First-principles data

We ran rev-vdW-DF2 on the band of the symmetric C-H stretch of CH3 bonded to C (one mode per cell) at the reacting site before the step Et* + H* → C2H6 (earlier: C2H6 dissociates at a bond to H) on clean Ir(111) (1.0 nm² cell) and found that its avg. bond length (stretching bonds) is 1.107 Å. When the H2O2-induced oxidation in water of the Al–Sb linkage in an AlCl2(H2O)–SbH2 cluster representing AlSb (3 further explicit waters, etchant at 1 mol/L, multistep oxidation) is calculated with PBE0-D3(BJ)/SMD//B3LYP-D4 (remark: this method missed its lab check; the metal has fewer neighbors than in many solids, so may react far more easily than its film; the metal may hold too few waters; ωB97M-V's barriers on metals are below measured ones), the overall free-energy barrier ΔG‡ (25 °C, largest climb from the reactants or any earlier minimum) is 35.5 kJ/mol and the log10 of the pseudo-first-order Eyring rate constant per bond in s⁻¹ at 25 °C and 1 mol/L etchant is 6.6. We ran r2SCAN+rVV10 on the reaction Si-O + HCl → Si-Cl + H-O of one molecule with one Si-O bond in amorphous SiO2 of low density (at one 1.62 Å bond picked for a low transition state, with the attacked Si bonded to 4 O, and the leaving O to 2 Si at an angle of 129° to the bond, with the molecule beside it, before it reacts) (remark: the glass is a bond-switching model) and found that its Si(attacked)–O(leaving) distance is 1.62 Å, its Si···Cl separation of the attacked centre and the guest molecule's Cl is 3.52 Å, its distance between the Cl of the molecule and the transferred H is 1.29 Å and its separation between the departing oxygen and the hydrogen being transferred is 3.73 Å. When the C-Be pair (C$_{\mathrm{N}}$–Be$_{\mathrm{Al}}$) in w-aluminium nitride (charge -1, spin 1/2, about C3v symmetry, nucleus: C with 3 Al at 1.90 Å, part of the defect and with the most spin) is calculated with DD-PBE0 on HSE06 geometries, the A$_{iso}$(¹³C) is 36.3 MHz, the dipolar ¹³C hyperfine coupling constant T (A∥ = a$_{iso}$ + 2T) is 55.8 MHz and the spin density integrated over the atom's Voronoi cell is 0.650 electrons. When C on O's site next to Ge on Zr's site in monoclinic ZrO2 [P21/c] (charge +1, spin 1/2, on the O site with 4 Zr at a mean 2.21 Å, about C1 symmetry, nucleus: O with 3 Zr at 2.09 to 2.22 Å, 2.83 Å from the atom with the most spin) is calculated with r2SCAN on HSE06 geometries (remark: this charge is never the stable one), the ¹⁷O C$_{Q}$ is 0.84 MHz and the spin density integrated over the atom's Voronoi cell is 0.009 electrons. When an atom of magnesium in place of silicon at the coincidence boundary between Si-terminated (111) CoSi$_{2}$ and N-terminated (0001) TaN of the WC structure type (one solute atom per 0.86 nm², matched at 7:12 surface cells, rotated by 10.9°, TaN strained by -2.2% and -2.2%) is calculated with DFT-r2SCAN (remark: not checked against measurements; an idealized interface, with no sites tried inside the TaN; a lower structure may exist; the clean interface may be only metastable), the solute binding energy at the most stable site relative to a substitutional site in bulk CoSi$_{2}$, negative if bound is -1.30 eV. When an extra S atom in amorphous W2N (in one cell, at the highest saddle of the easiest endless path, with nearby atoms W 2.29, W 2.35, W 2.38, W 2.40, W 2.40, N 2.48, N 2.59 Å away, without zero-point energy) is calculated with RPBE on rescaled r2SCAN geometries (remark: not checked against measurements; a site's energy may be too low, if the glass itself settled; the glass itself settled at a saddle, which makes this unsure; a cell of the glass isn't fully settled; the settled glass's own saddles weren't calculated, which makes the barrier unsure; a most stable site has a host atom moved to another place, and a lower one may have been missed; for H in metallic glasses such barriers are mostly above the measured ones; a learned potential made the glass), the diffusion activation energy E$_{D}$ is 3.92 eV. When the reaction Si-H* + BCl3 → Si-Cl* + BHCl2 (ligand's swap with surface hydrogen) on H-terminated Si(100)-(2×1) with one H per dimer atom (1.18 nm² cell) is calculated with HSE06-D3(BJ)//r2SCAN+rVV10 (remark: not checked against measurements), the transition-state energy above the adsorbed reactants is 0.57 eV, the TS energy relative to isolated reactants is 0.21 eV, the backward activation energy from the adsorbed product complex is 0.65 eV and the largest energy rise from any state to any later state along the reaction coordinate, including product desorption is 0.57 eV. We ran DFT-r2SCAN on the V_Ru–B complex in intermetallic Ru$_{2}$Al$_{3}$ [I4/mmm, #139] (B next to 4 Ru and 1 Al, one Al atom moved from its own site to a site of Ru) and found that its d$_{min}$(B-Ru) is 2.13 Å, its d$_{min}$(B-Al) is 2.21 Å and its off-center displacement of B from the vacancy at the nearest ideal Al site is 0.71 Å. When Tc substituting for Ti in tetragonal strontium titanium oxide [I4/mcm, #140] (charge +1, spin 1, about C1 symmetry, nucleus: Ti with 6 O at 1.89 to 2.01 Å, 3.91 Å from the atom with the most spin) is calculated with DD-PBE0 on HSE06 geometries (remark: some of the distortion may be the host's own), the spin density integrated over the atom's Voronoi cell is 0.017 electrons. When a Si atom (bonded to 3 O at 1.59 Å and 1 H at 1.64 Å; bonded to the added H; 5.7 Å into the amorphous SiO2 from the interface) at an O vacancy with added H (charge +1; 5.7 Å into the amorphous SiO2 from the interface) in a stack of a-SiO$_{2}$/a-InGaZnO$_{4}$ stack (model 2) is calculated with DFT-HSE06 (remark: one small model of the interface), the IAO partial charge on Si in the ground state is 1.80 e. When Hf-doped GaN (P63mc, 6.25% of Ga sites substituted, 2.7×10²¹ cm⁻³) (periodic array of neutral dopants, at the undoped r2SCAN lattice, no spin-orbit coupling) is calculated with TASK on r2SCAN geometries (remark: not checked against measurements), the Fermi energy above the conduction band edge for jellium doping of the pure host to the same electron density is 1.920 eV. We ran DFT-HSE06 on a Ga dangling bond (backed by three N) with added SH near the interface of SiO2 on the polar faces of GaN (0.7 Å into the GaN from interface 1, the Ga face, (0001), of GaN against SiO2) (remark: one site in one model; the site was built around H, so may be tight; a lower structure may be missing; the passivant also bonds to other atoms; a nearby site is lower; a lower state of another sort isn't counted; its depth differs with its charge; not checked against measurements) and found that its ΔE$_{b}$ (positive if bound) relative to a free SH radical for E$_{F}$ = E$_{VBM}$(GaN) is 2.15 eV. When the Sn-Ag pair (Sn$_{\mathrm{Zn}}$–Ag$_{\mathrm{Zn}}$) in wurtzite zinc(II) oxide (in its lowest form at each charge) is calculated with DFT-r2SCAN (remark: not checked against measurements), the lowest eigenvalue of the elastic dipole tensor in charge state +1, with the Fermi level at the VBM (positive for lattice expansion) is 12.0 eV, the P$_{2}$ (principal elastic dipole components ordered P$_{1}$ ≤ P$_{2}$ ≤ P$_{3}$, positive = expansive), q = +1, E$_{F}$ = E$_{VBM}$ is 19.0 eV and the largest principal elastic dipole component, q = +1, Fermi level referenced to and set at the VBM (positive sign for lattice dilation) is 20.3 eV. We ran rev-vdW-DF2 on the reaction Rh(EtCp)(chd)* → Rh(cyclo[CH2CHCHCHCHCH])(EtCp)* + H* on Rh(111) precovered with 5.7 NH per nm² (1.57 nm² cell, chd: 1,3-cyclohexadiene) (remark: this method missed its lab check on clean surfaces' barriers) and found that its energy barrier for the surface reaction from the adsorbed initial state is 1.31 eV and its transition-state energy referenced to the vapor-phase reactant is 0.31 eV. We ran RPBE//r2SCAN+rVV10 on the reaction Zn(OiPr)2* → Zn vacancy + Zn(OiPr)2(g) at a top Zn atom (originally bonded to 5 F) on ZnF$_{2}$(110) surface (1.65 nm² cell) (remark: not checked against measurements; a state may be metastable) and found that its desorption energy (E$_{des}$) of the etch product is 0.89 eV. We ran r2SCAN ΔSCF on r2SCAN+rVV10 geometries on a surface Hf atom (bonded to 6 O, and to Cl of the adsorbate; 1.1 Å below the adsorbate-free surface's top heavy atom) beside reacted HCl (split into Cl (on Hf) and H (on O)) on HfO$_{2}$(001) (monoclinic, hydroxylated, bridging OH at 7.6 nm⁻²) (coverage 0.95 per nm²) (remark: its lab check passed, but had no case like this; other products may be lower; less sure for a transition metal in a compound) and found that its Hf 4f7/2 chemical shift referenced to the substrate's own Hf 4f7/2 line is 0.44 eV, its initial-state contribution to the Hf 4f7/2 core-level shift relative to the substrate peak is 0.26 eV and its relaxation contribution to the Hf 4f7/2 chemical shift with respect to the substrate peak is 0.18 eV. When one impact of a neutral 5 eV H atom on GaN(0001) with three Cl for every four top Ga atoms (incident along the normal, aimed at a point 0.1 Å from the highest Ga atom, on a line that passes 1.78 Å from Cl 1.8 Å above the top and 1.85 Å from Cl 1.8 Å above the top, slab at 0 K, depths below the host's highest atom, negative above it) is calculated with r2SCAN molecular dynamics (remark: one trajectory, not a mean), the projectile nearest-neighbour distance after 0.3 fs is 2.96 Å, the projectile nearest-neighbour distance after 2.3 fs is 2.48 Å, the projectile nearest-neighbour distance after 4.4 fs is 2.10 Å, the projectile nearest-neighbour distance after 6.5 fs is 1.85 Å, the projectile nearest-neighbour distance after 8.7 fs is 1.65 Å and the projectile nearest-neighbour distance after 11.4 fs is 1.05 Å. When the dissociation of adsorbed TiF$_{4}$ into adsorbed TiF$_{3}$ and F on the Si/Ti-terminated Ti$_{5}$Si$_{3}$(0001) surface is calculated with r2SCAN+rVV10//rev-vdW-DF2 (remark: the same calculation in rev-vdW-DF2 missed its lab check; run without spin, with rev-vdW-DF2's change with spin added; the program warned about an electronic state; the saddle has no imaginary mode on a rigid slab), the energy barrier for the surface reaction from the adsorbed initial state is 0.01 eV. We ran r2SCAN+rVV10//rev-vdW-DF2 on adsorbed CHCC on the Al/Cu-terminated (001) facet of the η2 phase of CuAl (lattice parameters a > c > b) (remark: the same calculation in rev-vdW-DF2 missed its lab check) and found that its energy of formation from CH$_{4}$(g) and H$_{2}$(g) is 5.48 eV. We ran HSE06 on r2SCAN+rVV10 geometries on Hf$_{0.25}$Zr$_{0.75}$O$_{2}$:Ge (Pca2₁, Ge on 3.12% of cation sites) (stress-free, one quasi-random Zr24Hf7GeO64 cell, uniform polarization reversal through the tetragonal structure) (remark: not checked against measurements) and found that its ferroelectric switching energy barrier is 26.1 meV per formula unit. We ran G0W0@ωB97X-D3(BJ)//ωB97X-D3(BJ) on gaseous GaCl(NH3) (name: amminechlorogallium) (remark: not checked against measurements) and found that its binding energy of occupied level 2, counted from the highest, with levels of like energy grouped is 10.5 eV, its binding energy of occupied level 3, counted from the highest, with levels of like energy grouped is 10.6 eV, its binding energy of occupied level 4, counted from the highest, with levels of like energy grouped is 11.8 eV, its binding energy of occupied level 5, counted from the highest, with levels of like energy grouped is 13.9 eV, its binding energy of occupied level 6, counted from the highest, with levels of like energy grouped is 17.6 eV and its binding energy of occupied level 7, counted from the highest, with levels of like energy grouped is 23.4 eV. When splitting of Hf(HI)(NH)I$_{3}$* into Hf(NH)I$_{3}$* + HI* on the mixed hafnium/nitrogen-terminated HfN(100) surface is calculated with harmonic transition-state theory on rev-vdW-DF2 (remark: this method missed its lab check on barriers; freeing the products takes more than this barrier; a reactant or product has no intact minimum), the decadic logarithm of the forward rate coefficient in s⁻¹ at 200 °C is 10.5, the decadic logarithm of the forward rate coefficient in s⁻¹ at 300 °C is 10.8 and the decadic logarithm of the forward rate coefficient in s⁻¹ at 400 °C is 11.1. We ran PBE0-D3(BJ)//ωB97X-D3(BJ) on the gas-phase silylation Co(Me-amd)2 + Si2H6 → Co(Me-amd)(SiH3) + SiH3N(C(CH3)(NCH3))(CH3) (Me-amd: N,N'-dimethylacetamidinate) (remark: not checked against measurements; the saddle lies below the separated products) and found that its enthalpy change from separated reactants to the quartet-path TS at 298 K is 15.9 kJ/mol.